- Ce$_3$K$_4$S$_8$Ti (R$\bar{3}$m, rhombohedral): r²SCAN+rVV10 magnetisation 0.11 T
- Pd2In2O7 (Fd-3m): r²SCAN shifted to the HSE06 gap refractive index at long wavelengths 2.63, electronic permittivity 6.90, refractive index at 589 nm 2.80, Abbe number 12, onset of direct absorption at 1 per μm 3.54 eV, calculated onset above band gap 0.21 eV
- Au$_2$MgPd$_5$ (I4/mmm, tetragonal): DFT-r2SCAN bulk modulus 161 GPa
- B$_4$Mo$_3$O$_{12}$Pb (C2, monoclinic): r²SCAN+U electrons per atom (filled shells, B 2p) 1.0, band centre from the valence band top (filled shells, B 2p) -5.94 eV, electrons per atom (filled shells, O 2p) 4.9, band centre from the valence band top (filled shells, O 2p) -4.37 eV